compound & space group & method & atomic volume [Å³ per atom] \\
\hline
FeNi4 & I4/m & r²SCAN & 10.8 \\
FeCo4Ni4 & I4/mmm & r²SCAN & 10.7 \\
trigonal HgO$_6$PdTe & P$\bar{3}$1c & r2SCAN+rVV10 & 12.7 \\
rhombohedral Co$_8$HfMnTi$_2$ & R3m & r²SCAN & 12.7 \\